Computed values

## Hf4Nb3 (space group Imm2)
DFT (PBE) results
formation energy: 0.2 eV/atom

## Pb2SSe, 2D slab
PET-OMat-S (machine-learned potential) results
formation energy: -0.5 eV/atom

## Sn6Pb5Si (space group P1)
DFT (PBE) results
formation energy: 0.2 eV/atom

## In4AlNP4 (space group R3m)
r2SCAN meta-GGA results
formation energy: -0.2 eV/atom

## BaMnSO2 (space group P4/mmm)
DFT-LDA results
formation energy: -1.8 eV/atom

## Ca2Mg4SbBi3 (space group P3m1)
r2SCAN meta-GGA results
formation energy: -0.7 eV/atom

## VHfSe2S2 (space group P3m1)
rev-vdW-DF2 results
formation energy: -1.1 eV/atom

## Ti2MoC2Si (space group P6_3mc)
DFT (PBE) results
formation energy: -0.7 eV/atom

## BaMg2Sb2 (space group P-3m1)
PBE+D3(BJ) results
formation energy: -0.7 eV/atom

## CdMnSSe (space group R3m)
DFT (PBEsol) results
formation energy: -0.4 eV/atom

## TiTaRu4 (space group F-43m)
DFT (PBE) results
formation energy: -0.1 eV/atom

## Ti4Pt3CoSi8 (space group Pm)
optB88-vdW results
remark: doubtful: it includes the strain energy of another functional's geometry
formation energy: -0.4 eV/atom